Calculated properties

## rock-salt AgCl in Fm-3m, (001) surface, 16.3 Å film
HSE06@PBE results
calculated band gap: 2.5 eV
lab value: bulk AgCl (Fm-3m): band gap = 3.2 eV (indirect)

## Nb₂W₂S₅Te₃ in Cm, no. 8
DFT-LDA results
calculated band gap: 0.0 eV

## Zn₃PbSi₂Cl₁₈, two-dimensional crystal
DFT-LDA results
calculated band gap: 1.2 eV

## InGaS₂ in P3̄m1, no. 164, two-dimensional crystal, number of layers: 3
HSE06@PBE results
calculated band gap: 2.2 eV